Simulation summary

Calculations on a (11-20) slab of Bi2 Sb2 Te3 (R-3m) (film thickness 10.9 Å) with HISS yield a computed band gap of 0.00 eV.